Compound & Space group & Case & Theory & Remark & Result \\
\hline
Ir4La3P4 & Immm, #71 & - & vdW-DF2 & - & mean density of states in a window of roughly ±0.4 eV centred on EF 0.406 states/eV per atom \\
NiCo3Ti4 & Amm2, #38 & - & HSE06 & doubtful: it includes the strain energy of another functional's geometry & ΔEf -0.18 eV atom⁻¹ \\
(001)-oriented NiPd6Co2 surface & Fmmm, #69 & slab thickness = 11.4 Å & r²SCAN & - & net magnetic moment μ 0.81 μ_B/atom \\
AgIrRu6 & P4/mmm, #123 & silver-site platinum, 1/4 substitution & HSE06 & - & energy of substitution -2.54 eV \\
(10-10)-oriented CaSb surface & P63/mmc, #194 & slab thickness = 4.1 Å & revTPSS & - & calculated band-gap energy 0.00 eV \\
(110)-oriented Pb4SSe2Te surface & P4/mmm, #123 & slab thickness = 12.3 Å & HSE06 & - & electron affinity χ 3.30 eV \\
(11-20)-oriented Y2MgGeO6 surface & R-3, #148 & slab thickness = 10.8 Å & HSE06 & - & ⟨dNN⟩ 1.952 angstrom; film thickness t from the outermost nuclear positions 10.00 angstrom; shortest interatomic distance 1.809 angstrom \\
potassium niobate (KNbO3) & R-3, #148 & (11-20) face, slab thickness = 10.9 Å & GGA-PBEsol & - & surface formation energy 0.44 J m-2 \\
Mg4TeSe3 & Pm-3m, #221 & - & LDA & - & calculated band-gap energy 1.11 eV \\
(100)-oriented Ir2SrSi2 surface & I4/mmm, #139 & slab thickness = 8.2 Å & HSE06 & - & mean density of states in a window of roughly ±0.2 eV centred on EF 0.250 states/eV per atom \\
GdZnSn2 & P4/nmm & - & GGA-PBEsol & - & lattice parameter along the a axis 4.329 angstrom; lattice parameter c 9.674 angstrom; mass density 8.427 g/cc; ⟨dNN⟩ 2.943 angstrom; shortest interatomic distance 2.794 angstrom \\
(001)-oriented Ga2Au8Sc surface & C2/m, #12 & slab thickness = 13.0 Å & r²SCAN & doubtful: it includes the strain energy of another functional's geometry & surface formation energy 0.79 J m-2 \\